Calculated properties

compound & case & functional & remark & ΔE_B(O 1s, initial state) with respect to the pristine-film O average [eV] & initial-state O 1s core-level shift (CLS) from the same atom's binding energy in the pristine structure [eV] \\
\hline
low-density a-InGaZnO₄ model with ρ = 5.24 g·cm⁻³ & O atom (bonded to 3 In and 1 Zn; to 2 In and 1 Zn without the defect; 3.87 Å from the defect) at interstitial H (charge -1; as a hydroxyl; nearest metals In at 2.5 Å, In at 2.7 Å, Zn at 2.8 Å, In at 2.8 Å and In at 3.1 Å) & r²SCAN & not checked against measurements; a learned potential made the glass; metals trap two of the electrons, and in HSE06 such forms are almost never as stable as charge +1; includes a lasting rearrangement of the glass; without the cell's charged background, about 0.2 eV higher per unit of positive charge; with the core hole its sign may differ & -0.24 & -0.60 \\